First-principles data

Hf2GeN4 in Imma by r2SCAN → mean electron mass 0.45 electron masses